Calculations on triclinic Li4 O4 Sn1 in P1̄, triclinic with PBE yield a conduction-band effective mass of 0.51 m_0.